| Crystal | Case | Functional | Result |
|---|---|---|---|
| intermediate complex in the gas-phase insertion reaction of RhCl₃ with SiHCl forming Rh(SiHCl₂)Cl₂ | singlet, with both the old and the new bonds | ωB97X-D3(BJ) | scissile Rh–Cl bond distance 2.55 Å; MBO(Rh–Cl) for the bond broken during the reaction 0.39; Rh-Si internuclear distance for the bond formed in going from reactants to products 2.17 Å; Mayer bond index of the Rh-Si bond that the reaction creates 1.11; Si-Cl internuclear distance for the bond formed in going from reactants to products 2.11 Å; Mayer bond index of the Si-Cl bond that the reaction creates 0.94 |
| Rh(NH₂)₂Cl + NH₃ → Rh(NH₂)₃ + HCl protolysis transition state in the gas phase | singlet path | ωB97X-D3(BJ) | Rh-Cl distance (breaking bond) 3.77 Å; Mayer bond order of the scissile rhodium–chlorine bond 0.07; H-N distance (breaking bond) 1.18 Å; Mayer bond order of the scissile hydrogen–nitrogen bond 0.59; length of the developing rhodium–nitrogen bond 1.99 Å; Mayer bond order of the developing rhodium–nitrogen bond 0.74 |